Computed values

crystal & space group & functional & L* & CIE 1976 a* coordinate & b* value & C* value in CIELAB color space \\
\hline
Ba3La3YTe8 & R-3m, No. 166 & r²SCAN+rVV10 & 51 & 2 & -16 & 16 \\
Rh2CdGa & P4/mmm, No. 123 & r²SCAN & 78 & -1 & 1 & 1 \\
YFe3Co2 & P6/mmm, No. 191 & r²SCAN & 80 & 0.00 & 0.00 & 0.00 \\
La2Mg4IrPd & Amm2, No. 38 & r²SCAN & 79 & -1 & 3 & 3 \\
La3RhAl & C2/m & r²SCAN & 80 & -2 & 5 & 5 \\
Fe2AlSi & Pm-3m, No. 221 & r²SCAN & 75 & -3 & 6 & 7 \\
ScMgRh4In2 & P4/mmm, No. 123 & r²SCAN & 77 & 5 & 2 & 6 \\
Ca2Ir4Ge3Si & P-4m2 & r²SCAN & 78 & 2 & 3 & 4 \\
YNi9Si3 & C2/m, No. 12 & r²SCAN & 82 & 0.00 & 5 & 5 \\
Ga5AlSn & P4/mmm & r²SCAN & 96 & 0.00 & 1 & 1 \\
MgCo4Sn6 & I-42m, No. 121 & r²SCAN & 75 & 0.00 & 0.00 & 0.00 \\
MgRhIrIn & F-43m & r²SCAN & 78 & 2 & 4 & 4 \\
Sc5Ir4Zn & P4/mmm, No. 123 & r²SCAN & 78 & 3 & 18 & 18 \\
La4PdTe3 & Cmmm, No. 65 & r²SCAN+rVV10 & 57 & -4 & 0.00 & 4 \\
MgPd14In & P4/mmm & r²SCAN & 85 & 1 & 4 & 4 \\
Mg2Ni2Cu & P4/mbm, No. 127 & r²SCAN & 79 & 1 & -1 & 1 \\